Task: estimate the rev-vdW-DF2 result for a (11-20)-oriented surface of rhombohedral SrAg2Zn (space group R3m) (9.1 Å thick layer).
Answer: work function 3.7 eV

Q: What does DFT (PBEsol) give for ZnSiSb2 (space group I-42d)?
A: The lowest optical phonon at the zone centre (negative if imaginary) is 52.61 cm⁻¹.

Task: estimate the DFT (PBEsol) result for monoclinic Ni2Zr3Ge4 (space group C2/m).
Answer: energy of formation -0.8 eV per atom

Q: What does mBEEF give for cubic Zr4Ag3Pd5Sn4 (space group P-43m)?
A: The volume is 18 Å³ per atom.

Q: What does r2SCAN meta-GGA give for tetragonal BaCuSeF (space group P4/nmm)?
A: The calculated widest gap near the Fermi level is 1.725 eV and the calculated gap between filled and empty levels is 1.725 eV.
As measured, it has a band gap of 3.0 eV (298 K, bulk sample, undoped).

Q: What does PET-OMat-S (machine-learned potential) give for orthorhombic HfNiGe (space group Pnma)?
A: The volume is 15 Å³ per atom.

Task: estimate the r²SCAN+D4 result for a sheet of AgNCO (space group P21/m) (1 layer).
Answer: ionization potential 7.3 eV

Q: What does DFT-LDA give for a (110)-oriented surface of tetragonal MgSc4Al5 (space group P4/mmm) (8.9 Å thick layer)?
A: The density of states within about 0.2 eV of the Fermi level is 0.782 states/eV per atom.

Q: What does r2SCAN meta-GGA give for an Al atom occupying a Sn lattice site (site 1 of 2) in orthorhombic Ba2AuSn3 (space group Fmmm) (1/12 substitution)?
A: The substitution energy is 0.3 eV.

Task: estimate the WC result for an In atom occupying a Cd lattice site in trigonal CdZn3Se2Te2 (space group P3m1) (1/4 substitution) (remark: doubtful: it includes the strain energy of another functional's geometry).
Answer: substitution energy 0.7 eV

Task: estimate the r2SCAN meta-GGA result for a neutral Hf vacancy (site 1 of 3) in Hf3ZrN4 (space group R3m) (32-atom cell).
Answer: density of states within about 0.4 eV of the Fermi level 0.283 states/eV per atom

Task: estimate the HSE06 hybrid DFT result for a (010)-oriented surface of monoclinic KGeF2Cl (space group P21/m) (11.7 Å thick layer).
Answer: calculated band gap 4.8 eV